Pb2Si3Ge5 (I-4m2)
functional: DFT (PBEsol)
electronic density of states near the Fermi level (within about 0.4 eV): 0.129 states/eV per atom